DFT results

crystal; case; functional; remark; BE(Pt 4f7/2) relative to the Fermi edge with single-line experimental calibration [eV]; ΔEB(Pt 4f7/2) relative to the substrate line [eV]
clean (111) surface of platinum; "surface Pt atom (bonded to 9 Pt, and to Si of the adsorbate; 0.1 Å above the adsorbate-free surface's top heavy atom) beside reacted SiHCl3 (split into Cl3Si (on Pt) and H (on Pt)), adsorbate coverage of 0.94 per nm²"; PBEsol ΔSCF on r²SCAN+rVV10 geometries; "its lab check passed, but had no case like this; other products may be lower"; 71.63; 0.56